Computed values

B2GP-PLYP-D3(BJ)//ωB97X-D3(BJ) run on the gas-phase dissociative ionization e⁻ + CF2ClCF2Cl → CF2Cl⁺ + CF2Cl + 2 e⁻, parent molecule: 1,2-dichlorotetrafluoroethane (remark: this method's mean absolute error is over its lab check's limit) finished: thermochemical threshold energy at 0 K = 12.16 eV